Relaxed structures from a DFT study of a Ga dangling bond (backed by three N) near the interface of SiO2 on GaN(1-100)

They can include metastable forms and reference structures, such as a clean host or a free molecule. Learned potentials proposed many of the starting structures, and made any amorphous part.

A reaction's end (Ga80H5N80O71Si35, net moment 1 μB), relaxed in r2SCAN:
271
Lattice="12.7344 0 0 0 10.3688 0 -0.7418 0.9081 25.2844" pbc="T T T"
N 10.893 4.692 0.436
Ga 10.838 7.969 0.481
Ga 10.927 2.741 0.621
N 4.584 4.863 0.629
Ga 1.353 8.067 0.606
N 10.859 9.954 0.63
N 1.458 10.056 0.6
Ga 1.401 2.821 0.689
N 7.716 4.605 0.712
N 1.39 4.775 0.666
Ga 4.589 2.902 0.813
Ga 4.527 8.091 0.785
Ga 7.72 8.056 0.84
N 4.622 10.042 0.811
N 7.707 10.002 0.888
Ga 7.727 2.698 0.987
Ga 12.519 0.258 1.499
Ga 12.469 5.469 1.456
N 12.482 7.42 1.545
N 12.526 2.207 1.595
Ga 9.344 5.356 1.556
Ga 2.962 5.502 1.588
N 9.319 7.298 1.639
Ga 9.36 0.226 1.715
Ga 2.982 0.305 1.687
N 9.41 2.165 1.733
N 2.977 2.256 1.69
Ga 6.17 5.426 1.665
N 2.907 7.443 1.656
N 6.129 7.375 1.688
Ga 6.146 0.289 1.826
N 6.095 2.222 1.858
N 12.502 4.809 3.343
Ga 12.513 2.846 3.422
N 2.968 4.828 3.43
N 9.346 4.778 3.43
Ga 12.508 8.023 3.39
N 12.524 9.986 3.375
Ga 9.373 2.829 3.531
Ga 2.961 2.871 3.508
N 6.15 4.814 3.504
Ga 2.929 8.041 3.491
Ga 6.143 8.011 3.539
Ga 9.356 7.976 3.474
N 9.349 9.935 3.52
N 2.963 9.998 3.494
Ga 6.14 2.863 3.628
N 6.146 9.959 3.6
Ga 1.345 5.448 4.333
Ga 10.947 5.43 4.348
Ga 7.768 0.234 4.45
Ga 10.962 0.233 4.379
Ga 1.347 0.263 4.368
N 1.355 2.22 4.386
N 10.964 2.191 4.417
Ga 7.768 5.432 4.397
Ga 4.538 5.455 4.404
N 1.34 7.398 4.395
N 4.525 7.4 4.424
N 7.754 7.377 4.423
N 10.954 7.378 4.391
Ga 4.535 0.26 4.455
N 4.527 2.214 4.468
N 7.772 2.193 4.452
Ga 1.359 2.847 6.221
Ga 10.939 2.838 6.241
N 1.36 4.804 6.188
N 4.553 4.806 6.241
N 7.758 4.793 6.236
N 10.934 4.794 6.202
Ga 1.361 8.028 6.238
Ga 10.953 8.018 6.233
N 1.364 9.984 6.21
N 10.947 9.971 6.223
Ga 7.764 2.838 6.276
Ga 4.546 2.852 6.282
Ga 4.537 8.028 6.268
Ga 7.753 8.019 6.262
N 4.542 9.978 6.272
N 7.755 9.969 6.275
Ga 2.944 5.443 7.138
Ga 12.515 5.435 7.147
N 2.944 2.204 7.151
N 6.158 2.203 7.166
N 9.354 2.199 7.186
N 12.517 2.2 7.159
Ga 6.16 5.435 7.153
Ga 9.355 5.428 7.155
N -0.203 7.387 7.202
N 2.942 7.394 7.197
N 6.141 7.386 7.168
N 9.362 7.38 7.156
Ga -0.21 10.613 7.157
Ga 2.942 10.618 7.161
Ga 6.146 10.615 7.162
Ga 9.36 10.612 7.158
Ga -0.228 2.841 8.984
Ga 2.954 2.843 8.97
Ga 6.163 2.846 8.995
Ga 9.341 2.839 9.024
N -0.224 4.798 8.99
N 2.949 4.801 8.971
N 6.167 4.799 8.993
N 9.35 4.789 8.998
Ga 6.138 8.021 9.007
Ga 9.367 8.021 8.988
N -0.209 9.97 8.991
N 2.951 9.975 8.99
N 6.141 9.971 8.984
N 9.35 9.976 8.99
Ga -0.184 8.022 9.055
Ga 2.949 8.03 9.056
N 1.365 2.181 9.862
N 4.561 2.189 9.864
N 10.93 2.204 9.944
Ga 4.554 5.445 9.876
Ga 7.766 5.41 9.937
Ga 1.365 5.46 9.909
N 7.761 7.363 9.86
Ga 1.374 10.585 9.938
Ga 4.545 10.598 9.908
Ga 7.734 10.628 9.876
Ga 10.943 10.613 9.912
N 7.738 2.215 9.953
Ga 10.927 5.417 9.952
N 4.544 7.395 9.979
N 10.949 7.371 9.951
N 1.396 7.404 10.08
Ga 1.374 2.872 11.638
Ga 7.771 8.036 11.646
Ga 4.548 2.848 11.662
N 1.357 4.835 11.719
N 4.559 4.806 11.679
N 4.527 9.961 11.728
N 7.719 9.981 11.675
N 10.945 9.955 11.728
Ga 7.711 2.836 11.815
Ga 10.938 2.851 11.78
N 7.785 4.779 11.798
N 10.904 4.798 11.804
Ga 4.57 8.027 11.846
Ga 10.954 8.006 11.774
N 1.381 9.935 11.762
Ga 1.407 8.015 12.017
N 2.948 2.228 12.52
N -0.166 2.149 12.613
N 9.334 2.15 12.646
N 6.247 7.335 12.61
Ga 9.322 10.585 12.597
N 6.085 2.141 12.716
Ga 2.98 5.415 12.653
Ga 6.144 5.379 12.654
N 9.319 7.421 12.653
Ga -0.207 10.548 12.698
Ga 6.13 10.547 12.666
Ga 2.957 10.616 12.722
Ga -0.217 5.37 12.754
Ga 9.341 5.438 12.815
N -0.247 7.323 12.91
N 3.097 7.369 13.11
H 9.361 2.426 13.63
Si 0.035 2.761 14.244
Si 2.893 2.865 14.163
O 5.995 4.408 14.186
O 2.884 4.452 14.156
O 6.09 9.538 14.192
O 9.161 9.776 14.195
H 2.884 10.281 14.198
Si 5.757 2.836 14.323
O -0.191 4.343 14.258
Si 6.37 7.965 14.258
Si 9.216 8.18 14.26
O -0.229 9.615 14.275
Si 12.148 8.074 14.518
O 9.473 5.016 14.589
O 1.506 2.301 14.783
O 4.273 2.356 14.822
O 5.209 7.073 14.948
Si 3.63 7.474 14.89
O 7.827 7.597 14.894
O 10.603 7.751 14.947
O 11.649 1.92 15.049
O 6.679 2.133 15.413
O 3.682 8.91 15.687
O 0.166 7.377 15.758
O 2.851 6.439 15.852
Si 9.372 4.694 16.163
O 7.919 4.101 16.512
Si 11.379 2.277 16.599
O 10.408 3.537 16.617
Si 7.277 2.668 16.81
O 8.242 1.432 17.123
O 9.61 5.871 17.244
O 0.055 2.682 17.264
Si 3.904 9.156 17.291
O 10.781 1.009 17.398
Si 0.099 7.586 17.378
Si 2.788 6.409 17.484
O 0.401 9.166 17.572
O 2.806 10.289 17.668
O 1.247 6.588 17.941
O 6.294 2.924 18.049
O 3.643 7.699 17.971
O 5.302 9.621 17.995
Si 9.361 1.042 18.178
O 3.415 5.086 18.165
O 11.482 7.287 18.191
Si 1.443 9.977 18.488
Si 10.125 6.521 18.625
Si 0.437 2.488 18.821
O 9.049 9.989 18.801
O 0.828 0.953 19.095
O 1.635 3.465 19.148
O 8.946 7.484 19.163
O 9.397 2.207 19.303
Si 3.107 4.011 19.348
O 4.146 2.785 19.366
Si 5.734 2.545 19.506
Si 5.641 9.838 19.595
O 11.931 2.916 19.741
O 1.834 8.971 19.666
O 6.054 1.009 19.843
O 10.451 5.565 19.919
Si 8.564 8.88 19.853
O 6.947 8.969 20.053
Si 10.579 2.358 20.403
O 4.317 9.547 20.506
O 6.375 3.426 20.715
O 3.167 4.657 20.819
Si 2.918 8.768 20.827
O 10.887 0.88 20.94
O 3.307 7.223 20.919
O 8.172 5.324 21.124
O 5.501 5.841 21.236
O 9.42 9.078 21.234
Si 9.766 5.037 21.302
O 10.057 3.45 21.462
Si 6.703 4.783 21.523
Si 3.898 5.884 21.53
O 12.065 8.985 21.792
Si 10.713 9.899 21.808
O 2.074 9.183 22.128
O 10.349 5.681 22.698
Si 0.599 9.311 22.79
O 6.746 4.652 23.149
O 3.517 5.797 23.113
O 0.304 10.896 23.112
O 10.518 10.434 23.319
O 8.248 0.938 23.748
H 6.716 8.366 23.732
O 2.615 0.913 23.839
O 5.399 11.147 23.839
O 8.307 6.581 23.967
Si 9.925 6.4 24.093
O 5.686 6.801 24.117
O 0.614 8.455 24.154
Si 9.78 1.124 24.268
Si 1.084 1.314 24.261
Si 6.941 5.797 24.262
O 10.619 7.806 24.319
O 7.078 9.066 24.287
O 10.204 2.671 24.355
O 0.78 2.878 24.369
Si 4.075 6.632 24.367
Si 6.85 1.187 24.508
Si 4.015 1.351 24.483
O 4.014 2.947 24.538
O 3.553 8.129 24.49
H 8.592 9.067 24.479
O 6.827 2.763 24.718
H 0.682 6.022 24.984

A reaction's end (Ga80H5N80O71Si35, net moment 1 μB), relaxed in r2SCAN:
271
Lattice="12.7344 0 0 0 10.3688 0 -0.7418 0.9081 25.2844" pbc="T T T"
N 10.895 4.717 0.412
Ga 10.926 2.745 0.6
N 4.569 4.841 0.64
Ga 10.947 7.963 0.635
Ga 1.398 8.059 0.597
N 10.852 9.913 0.632
N 1.458 10.046 0.593
Ga 1.406 2.805 0.688
N 7.727 4.573 0.705
N 1.398 4.76 0.67
Ga 4.587 2.885 0.812
Ga 7.747 8.027 0.833
Ga 4.553 8.079 0.78
N 4.628 10.032 0.806
Ga 7.723 2.637 0.889
N 7.706 9.961 0.932
Ga 12.522 0.252 1.495
Ga 12.487 5.437 1.471
N 12.52 2.201 1.588
Ga 9.344 5.335 1.551
Ga 2.969 5.492 1.598
N 9.358 7.291 1.612
N 12.55 7.389 1.58
Ga 9.351 0.222 1.71
Ga 2.99 0.288 1.681
N 2.976 2.237 1.691
N 9.41 2.161 1.705
Ga 6.172 5.397 1.653
N 6.151 7.346 1.682
N 2.926 7.435 1.665
Ga 6.151 0.28 1.82
N 6.106 2.212 1.835
N 12.507 4.794 3.348
Ga 12.514 2.83 3.421
N 2.971 4.815 3.436
N 9.352 4.771 3.422
Ga 12.536 8.014 3.419
N 12.53 9.977 3.372
Ga 9.369 2.817 3.507
Ga 2.966 2.858 3.506
N 6.154 4.8 3.499
Ga 2.942 8.032 3.496
Ga 6.151 7.999 3.526
Ga 9.36 7.973 3.468
N 9.357 9.928 3.517
N 2.967 9.987 3.493
Ga 6.151 2.85 3.606
N 6.146 9.947 3.6
Ga 1.353 5.434 4.34
Ga 10.949 5.419 4.347
Ga 7.77 0.223 4.443
Ga 10.965 0.226 4.377
Ga 1.355 0.254 4.368
N 1.357 2.209 4.385
N 7.778 2.183 4.442
N 10.959 2.183 4.407
Ga 4.547 5.442 4.401
Ga 7.77 5.42 4.39
N 1.357 7.385 4.409
N 4.537 7.388 4.423
N 7.765 7.366 4.412
N 10.961 7.369 4.384
Ga 4.541 0.25 4.451
N 4.537 2.204 4.459
Ga 1.363 2.837 6.221
Ga 10.939 2.829 6.233
N 1.363 4.793 6.191
N 4.559 4.796 6.239
N 7.763 4.784 6.23
N 10.938 4.786 6.198
Ga 1.371 8.02 6.247
Ga 10.957 8.01 6.231
N 1.368 9.975 6.21
N 10.952 9.963 6.22
Ga 4.553 2.842 6.274
Ga 7.768 2.829 6.266
Ga 4.545 8.019 6.265
Ga 7.759 8.01 6.254
N 4.545 9.968 6.27
N 7.759 9.96 6.27
N 2.95 2.196 7.147
Ga 2.951 5.433 7.138
Ga 6.165 5.426 7.15
Ga 12.518 5.427 7.146
N 6.164 2.195 7.162
N 9.357 2.191 7.181
N 12.518 2.192 7.155
Ga 9.357 5.42 7.152
N -0.199 7.379 7.2
N 2.952 7.385 7.199
N 6.149 7.377 7.163
N 9.366 7.372 7.152
Ga -0.206 10.605 7.155
Ga 2.948 10.61 7.16
Ga 6.151 10.606 7.157
Ga 9.363 10.604 7.153
Ga -0.226 2.834 8.98
Ga 2.959 2.835 8.969
Ga 6.166 2.838 8.991
Ga 9.343 2.832 9.02
N -0.222 4.791 8.989
N 2.953 4.793 8.97
N 6.171 4.792 8.99
N 9.353 4.782 8.995
Ga 6.143 8.014 9.003
Ga 9.37 8.015 8.984
N -0.206 9.963 8.988
N 2.954 9.969 8.989
N 6.145 9.964 8.981
N 9.353 9.97 8.986
Ga -0.181 8.015 9.054
Ga 2.954 8.024 9.056
N 1.367 2.175 9.859
N 4.565 2.183 9.864
N 10.932 2.197 9.941
Ga 4.558 5.438 9.874
Ga 7.769 5.404 9.935
Ga 10.929 5.41 9.949
Ga 1.368 5.452 9.907
N 7.765 7.356 9.857
N 10.952 7.364 9.948
Ga 1.377 10.579 9.935
Ga 4.55 10.591 9.906
Ga 7.737 10.622 9.873
Ga 10.945 10.607 9.908
N 7.741 2.209 9.952
N 4.549 7.388 9.977
N 1.399 7.397 10.077
Ga 1.374 2.866 11.636
Ga 7.773 8.031 11.643
Ga 4.551 2.842 11.663
N 1.358 4.829 11.716
N 4.561 4.8 11.677
N 4.53 9.956 11.726
N 7.721 9.976 11.672
N 10.947 9.95 11.724
Ga 7.713 2.832 11.814
Ga 10.939 2.846 11.778
N 7.787 4.774 11.797
N 10.906 4.793 11.802
Ga 4.573 8.021 11.844
Ga 10.956 8.002 11.77
N 1.383 9.93 11.759
Ga 1.41 8.009 12.014
N 2.948 2.223 12.518
N -0.166 2.143 12.614
N 9.336 2.145 12.644
N 6.249 7.332 12.609
N 9.32 7.419 12.65
Ga 9.324 10.581 12.593
N 6.089 2.137 12.722
Ga 2.981 5.409 12.651
Ga 6.146 5.375 12.653
Ga -0.204 10.543 12.694
Ga 6.133 10.543 12.665
Ga 2.959 10.611 12.719
Ga -0.216 5.366 12.751
Ga 9.343 5.438 12.811
N -0.245 7.319 12.906
N 3.098 7.364 13.106
H 9.365 2.418 13.629
Si 0.033 2.757 14.246
Si 2.892 2.859 14.161
O 2.882 4.446 14.154
O 5.99 4.406 14.184
O 6.093 9.536 14.19
O 9.161 9.774 14.191
H 2.883 10.278 14.195
Si 5.756 2.834 14.329
O -0.191 4.339 14.256
Si 6.372 7.964 14.257
Si 9.218 8.178 14.257
O -0.225 9.612 14.271
Si 12.151 8.071 14.513
O 9.479 5.038 14.589
O 1.505 2.295 14.783
O 4.27 2.35 14.82
O 5.21 7.075 14.948
Si 3.629 7.472 14.887
O 7.829 7.596 14.892
O 10.605 7.752 14.945
O 11.646 1.924 15.058
O 6.669 2.147 15.436
O 3.674 8.911 15.679
O 2.854 6.436 15.849
O 0.169 7.368 15.75
Si 9.37 4.717 16.163
O 7.91 4.133 16.5
Si 11.372 2.296 16.605
O 10.399 3.554 16.613
Si 7.271 2.706 16.823
O 8.241 1.478 17.152
O 0.045 2.707 17.271
O 9.606 5.888 17.252
Si 3.903 9.161 17.282
O 10.774 1.039 17.419
Si 0.105 7.585 17.369
Si 2.793 6.41 17.482
O 0.409 9.166 17.551
O 2.806 10.291 17.67
O 1.251 6.586 17.936
O 3.643 7.705 17.965
O 5.309 9.627 17.968
O 6.302 2.979 18.071
Si 9.359 1.092 18.208
O 3.424 5.09 18.163
O 11.488 7.297 18.186
Si 1.439 9.976 18.484
Si 10.124 6.551 18.627
Si 0.439 2.492 18.822
O 9.038 10.045 18.838
O 0.811 0.949 19.081
O 1.655 3.449 19.133
O 8.954 7.529 19.153
O 9.41 2.266 19.325
O 4.165 2.808 19.398
Si 3.112 4.021 19.352
Si 5.751 2.564 19.523
Si 5.634 9.855 19.57
O 1.813 8.968 19.667
O 6.07 1.019 19.815
O 11.953 2.931 19.766
O 10.444 5.611 19.935
Si 8.553 8.911 19.86
O 6.933 8.979 20.044
Si 10.591 2.402 20.431
O 4.282 9.593 20.447
O 6.404 3.409 20.75
O 3.138 4.683 20.816
Si 2.915 8.774 20.815
O 3.344 7.239 20.9
O 10.866 0.913 20.962
O 8.165 5.34 21.146
Si 9.764 5.088 21.32
O 5.494 5.806 21.273
O 9.402 9.101 21.252
O 10.095 3.509 21.49
Si 3.889 5.891 21.538
Si 6.71 4.77 21.561
O 12.061 8.992 21.764
Si 10.713 9.914 21.808
O 2.07 9.157 22.13
H 5.343 8.647 22.482
O 10.318 5.778 22.714
Si 0.589 9.306 22.776
O 3.478 5.802 23.113
O 0.319 10.895 23.09
O 6.776 4.648 23.19
O 10.572 10.422 23.331
H 7.478 8.759 23.684
O 8.292 11.217 23.72
O 2.612 0.912 23.842
O 5.361 11.116 23.8
O 8.248 6.675 23.977
Si 9.868 6.483 24.109
O 0.552 8.449 24.144
O 5.638 6.787 24.165
Si 9.795 1.093 24.263
Si 1.083 1.309 24.251
Si 6.913 5.832 24.272
O 6.921 9.222 24.316
O 10.212 2.64 24.362
O 0.768 2.871 24.365
Si 4.038 6.62 24.377
O 10.435 7.945 24.355
Si 6.859 0.981 24.479
Si 4.02 1.348 24.471
O 4.014 2.945 24.531
O 3.477 8.1 24.515
O 6.848 2.595 24.685
H 0.69 6.005 24.987

A reaction's end (Ga80H5N80O71Si35, net moment 1 μB), relaxed in r2SCAN:
271
Lattice="12.7344 0 0 0 10.3688 0 -0.7418 0.9081 25.2844" pbc="T T T"
N 10.9 4.723 0.388
Ga 10.923 2.75 0.594
N 4.584 4.865 0.613
Ga 10.958 7.959 0.638
Ga 1.395 8.062 0.6
N 10.859 9.912 0.629
N 1.476 10.048 0.58
Ga 1.411 2.81 0.675
N 7.71 4.596 0.687
N 1.404 4.763 0.654
Ga 4.593 2.904 0.814
Ga 4.54 8.094 0.79
N 4.633 10.044 0.797
Ga 7.754 8.091 0.87
N 7.71 10.01 0.876
Ga 7.747 2.7 1.004
Ga 12.538 0.256 1.498
Ga 9.349 5.357 1.541
Ga 12.493 5.431 1.473
N 12.523 2.204 1.566
Ga 2.967 5.491 1.597
N 9.348 7.321 1.594
N 2.931 7.436 1.649
N 12.552 7.386 1.568
Ga 9.376 0.237 1.73
Ga 2.99 0.3 1.687
N 2.985 2.25 1.676
N 9.431 2.171 1.737
Ga 6.174 5.424 1.661
N 6.163 7.38 1.654
Ga 6.14 0.287 1.838
N 6.111 2.217 1.841
N 12.511 4.793 3.339
Ga 12.52 2.831 3.418
N 2.977 4.819 3.424
N 9.353 4.785 3.406
Ga 12.538 8.017 3.42
N 12.535 9.978 3.362
Ga 9.387 2.832 3.541
Ga 2.969 2.863 3.506
N 6.157 4.81 3.488
Ga 2.945 8.035 3.495
Ga 6.154 8.006 3.54
Ga 9.366 7.978 3.483
N 9.357 9.933 3.515
N 2.974 9.99 3.485
Ga 6.151 2.859 3.626
N 6.155 9.952 3.597
Ga 1.357 5.434 4.342
Ga 10.955 5.421 4.348
Ga 10.974 0.229 4.385
Ga 1.359 0.255 4.372
N 1.363 2.21 4.376
N 7.782 2.192 4.445
N 10.975 2.184 4.413
Ga 4.547 5.446 4.406
Ga 7.775 5.426 4.395
N 1.362 7.386 4.399
N 4.541 7.391 4.413
N 7.767 7.371 4.409
N 10.966 7.372 4.379
Ga 7.776 0.234 4.457
Ga 4.542 0.254 4.46
N 4.538 2.207 4.457
Ga 1.366 2.838 6.221
Ga 10.948 2.832 6.245
N 1.367 4.793 6.188
N 4.561 4.797 6.237
N 7.766 4.787 6.229
N 10.941 4.788 6.196
Ga 1.374 8.02 6.248
Ga 10.962 8.01 6.237
N 1.372 9.975 6.207
N 10.955 9.963 6.22
Ga 4.554 2.844 6.28
Ga 7.772 2.834 6.278
Ga 4.547 8.02 6.27
Ga 7.762 8.012 6.263
N 4.549 9.969 6.269
N 7.763 9.962 6.272
N 2.952 2.195 7.146
Ga 2.952 5.434 7.141
Ga 12.522 5.427 7.15
N -0.209 2.191 7.159
N 6.166 2.196 7.163
N 9.362 2.192 7.183
Ga 6.167 5.428 7.154
Ga 9.362 5.421 7.156
N -0.194 7.379 7.2
N 2.955 7.386 7.198
N 6.151 7.378 7.164
N 9.37 7.373 7.153
Ga -0.202 10.605 7.16
Ga 2.949 10.61 7.164
Ga 6.153 10.608 7.165
Ga 9.368 10.606 7.16
Ga -0.222 2.835 8.987
Ga 2.959 2.836 8.969
Ga 6.168 2.84 8.995
Ga 9.346 2.833 9.025
N -0.219 4.791 8.992
N 2.954 4.793 8.973
N 6.172 4.792 8.992
N 9.356 4.783 8.997
Ga 6.144 8.015 9.008
Ga 9.373 8.015 8.989
N -0.204 9.963 8.992
N 2.956 9.968 8.992
N 6.146 9.964 8.985
N 9.355 9.97 8.99
Ga -0.177 8.015 9.058
Ga 2.956 8.023 9.06
N 1.371 2.175 9.865
N 4.565 2.182 9.863
N 10.936 2.198 9.946
Ga 4.558 5.44 9.876
Ga 7.77 5.405 9.935
Ga 1.37 5.454 9.912
N 7.766 7.357 9.862
Ga 1.38 10.579 9.94
Ga 4.55 10.592 9.909
Ga 7.74 10.622 9.877
Ga 10.947 10.608 9.912
N 7.744 2.209 9.952
Ga 10.931 5.411 9.954
N 4.551 7.389 9.983
N 10.955 7.365 9.953
N 1.402 7.398 10.084
Ga 1.377 2.868 11.64
Ga 7.773 8.032 11.647
Ga 4.549 2.845 11.658
N 1.36 4.831 11.723
N 4.561 4.803 11.681
N 4.53 9.957 11.731
N 7.722 9.977 11.677
N 10.948 9.952 11.729
Ga 7.715 2.833 11.811
Ga 10.941 2.847 11.783
N 7.787 4.775 11.798
N 10.906 4.795 11.809
Ga 4.572 8.022 11.849
Ga 10.957 8.003 11.774
N 1.385 9.932 11.766
Ga 1.412 8.011 12.018
N 2.952 2.227 12.526
N -0.163 2.146 12.621
N 9.336 2.147 12.648
N 6.25 7.333 12.617
Ga 9.325 10.582 12.597
N 6.086 2.139 12.71
Ga 2.983 5.413 12.657
Ga 6.147 5.377 12.652
N 9.321 7.419 12.657
Ga -0.204 10.545 12.697
Ga 6.133 10.543 12.666
Ga 2.961 10.614 12.723
Ga -0.214 5.369 12.755
Ga 9.34 5.438 12.811
N -0.244 7.322 12.916
N 3.103 7.367 13.123
H 9.36 2.424 13.632
Si 0.04 2.763 14.248
Si 2.9 2.863 14.168
O 5.997 4.407 14.186
O 2.891 4.451 14.164
O 6.093 9.538 14.196
O 9.168 9.775 14.198
H 2.886 10.285 14.201
Si 5.762 2.834 14.311
O -0.19 4.344 14.265
Si 6.373 7.965 14.262
Si 9.219 8.179 14.262
O -0.233 9.619 14.28
Si 12.148 8.076 14.517
O 9.446 5.023 14.592
O 1.511 2.303 14.792
O 4.282 2.355 14.828
Si 3.634 7.476 14.893
O 7.831 7.601 14.902
O 5.214 7.08 14.964
O 10.605 7.748 14.954
O 11.648 1.932 15.063
O 6.706 2.132 15.386
O 3.68 8.914 15.694
O 0.169 7.389 15.764
O 2.852 6.447 15.865
Si 9.345 4.713 16.164
O 7.895 4.119 16.537
Si 11.37 2.313 16.602
O 10.383 3.559 16.622
Si 7.267 2.673 16.793
O 8.243 1.454 17.136
O 9.583 5.895 17.244
O 0.041 2.741 17.264
Si 3.893 9.169 17.293
O 10.785 1.054 17.432
Si 0.093 7.602 17.378
Si 2.779 6.426 17.493
O 0.391 9.183 17.579
O 2.799 10.308 17.668
O 6.243 2.892 18.006
O 1.238 6.606 17.954
O 3.623 7.721 17.988
O 5.288 9.631 18.011
Si 9.359 1.083 18.197
O 3.411 5.106 18.18
O 11.471 7.304 18.188
Si 1.431 10.01 18.483
Si 10.111 6.547 18.616
Si 0.418 2.527 18.816
O 9.048 10.029 18.824
O 0.813 0.991 19.074
O 1.608 3.508 19.162
O 8.94 7.518 19.167
O 9.376 2.246 19.329
O 4.107 2.769 19.337
Si 3.093 4.016 19.343
Si 5.697 2.544 19.471
Si 5.621 9.847 19.607
O 11.917 2.949 19.747
O 1.812 9.028 19.686
O 6.022 1.021 19.862
O 10.427 5.592 19.914
Si 8.553 8.911 19.854
O 6.938 8.992 20.07
Si 10.569 2.4 20.416
O 4.311 9.53 20.533
O 6.345 3.463 20.648
O 3.189 4.63 20.828
Si 2.898 8.762 20.825
O 10.879 0.912 20.939
O 3.259 7.205 20.868
O 8.155 5.338 21.153
O 5.487 5.884 21.218
Si 9.759 5.083 21.307
O 9.393 9.111 21.254
O 10.068 3.498 21.485
Si 6.669 4.798 21.489
Si 3.88 5.893 21.508
O 12.051 8.989 21.771
Si 10.713 9.921 21.79
O 2.066 9.124 22.154
O 10.355 5.784 22.68
Si 0.581 9.288 22.785
O 6.645 4.607 23.111
O 3.483 5.82 23.091
O 0.328 10.878 23.1
O 10.539 10.449 23.304
H 7.742 8.948 23.667
O 2.642 0.936 23.814
O 8.23 11.093 23.801
O 5.439 11.178 23.847
O 8.243 6.523 23.894
H 6.365 8.132 23.895
Si 9.864 6.459 24.081
O 5.663 6.774 24.08
O 0.531 8.426 24.15
Si 1.102 1.308 24.243
Si 6.901 5.727 24.235
O 6.934 8.891 24.198
Si 9.772 1.076 24.279
O 10.111 2.637 24.35
O 0.783 2.87 24.349
O 10.315 7.968 24.321
Si 4.04 6.629 24.357
Si 6.872 1.23 24.524
Si 4.033 1.363 24.481
O 4.079 2.957 24.536
O 3.578 8.146 24.476
O 7.01 2.79 24.695
H 0.69 6.015 24.974
